With HSE06, we obtain for the (100) surface plane of Pd-Au-Ag-In compound Pd<sub>2</sub>AuAg<sub>2</sub>In<sub>2</sub> [#12] (13.7 Å film) a calculated band gap of 0.00 eV.
Calculations on the (11-20) surface plane of cadmium zinc selenide Cd<sub>4</sub>ZnSe<sub>5</sub> [#160] (6.3 Å film) with LDA yield a calculated band gap of 1.45 eV.
In the lab, bulk Al2O3 (θ, C2/m) shows a band gap of 7.4 eV. With PBEsol, we obtain for the theta-Al<sub>2</sub>O<sub>3</sub> (100) surface (11.5 Å film) a calculated band gap of 4.38 eV.
Calculations on the yttrium scandium rhodium telluride Y<sub>3</sub>ScRh<sub>4</sub>Te<sub>4</sub> [#215] with evGW0@r2SCAN yield a calculated band gap of 0.74 eV.
As measured, RhP2 (P21/c) has an optical gap of 1.0 eV (300 K, direct, approximate). Calculations on arsenopyrite-type RhP2 [P21/c] with HISS yield a calculated band gap of 0.97 eV.
When bulk NbIr (phase not stated) is measured, the band gap is 0 eV (a metal, no gap). With r2SCAN+SOC, we obtain for the (100) surface plane of Nb-Ir compound NbIr [#51] (20.5 Å film) a calculated band gap of 0.00 eV.
With HSE06, we obtain for the yttrium scandium tin oxide Y<sub>2</sub>Sc<sub>4</sub>Sn<sub>3</sub>O<sub>2</sub> [#139] a calculated band gap of 0.00 eV.
Calculations on a (100) film of V4Rh5 (about 8 Å thick ({110} on the underlying cubic axes)) with HSE12 yield a calculated band gap of 0.00 eV.
Calculations on the (001) surface plane of yttrium sulfide YS<sub>2</sub> [#14] (11.6 Å film) with LDA yield a calculated band gap of 1.33 eV.
With r2SCAN, we obtain for the manganese antimonide MnSb<sub>2</sub> [#205] a calculated band gap of 0.00 eV.
With HSE06, we obtain for Cd<sub>2</sub>HgSSe<sub>2</sub> [#36] a calculated band gap of 1.16 eV.
Calculations on K2SiP2 [Ibam] with DD-RSH-CAM yield a calculated band gap of 2.34 eV.
Calculations on Rb<sub>3</sub>Lu<sub>2</sub>ScPo<sub>6</sub> [#12] with LC-ωPBE yield a calculated band gap of 5.76 eV.
With GW (G0W0@r2SCAN), we obtain for the sodium tungsten oxide Na<sub>2</sub>WO<sub>4</sub> [#148] (remark: doubtful: the k-mesh, or the interpolation on it, may be too coarse) a calculated band gap of 6.96 eV.
Calculations on the (11-20) surface of Ta2NbWC2 [P3m1] (4.6 Å film) with r2SCAN yield a calculated band gap of 0.00 eV.
Calculations on the Cr<sub>2</sub>AlB<sub>2</sub> MAB phase (100) surface (8.7 Å film) with PBEsol yield a calculated band gap of 0.00 eV.
Calculations on the (100) surface plane of lead tin sulfide PbSn<sub>4</sub>S<sub>5</sub> [#79] (13.7 Å film) with HSE06 (remark: doubtful: the cells may differ in a second way, such as a distortion that only some of them made, so their differences needn't come from the stated change) yield a calculated band gap of 1.24 eV.
With HSE12s+SOC, we obtain for the (100) surface of Ti3Zn2Ga [Cmmm] (5.9 Å film) a calculated band gap of 0.00 eV.
With HSE06, we obtain for the (11-20) surface plane of Ba-La-Au-Sn compound BaLaAu<sub>2</sub>Sn<sub>2</sub> [#164] (7.2 Å film) a calculated band gap of 0.00 eV.
With PBEsol, we obtain for BaCoS<sub>2</sub>O<sub>8</sub> [#12] (remark: doubtful: two programs disagree under PBEsol) a calculated band gap of 0.00 eV.
Calculations on the (0001) surface plane of Cu-Al compound Cu<sub>3</sub>Al [#194] (8.4 Å film) with MGGAC yield a calculated band gap of 0.00 eV.
With HSE06, we obtain for a (100) surface slab of Ba-Pt-Zn compound BaPt<sub>2</sub>Zn<sub>4</sub> (about 8 Å thick (on the ordered crystal's own axes)) a calculated band gap of 0.00 eV.
Calculations on the calcium yttrium copper germanide CaYCu<sub>2</sub>Ge<sub>2</sub> [#164] with PBEsol yield a calculated band gap of 0.00 eV.
Calculations on LaY5N6 [C2/m] with HSE06 yield a calculated band gap of 1.10 eV.